PBE+D3(BJ) gives BiSbS₃ (Cm) a lattice constant a of 14.30 Å, a lattice constant b of 3.845 Å, a c-axis lattice parameter of 8.824 Å, a mass density of 5.859 g/cc, a ⟨dNN⟩ of 2.579 Å and an interaxial angle β in the conventional cell of 94.16 degrees.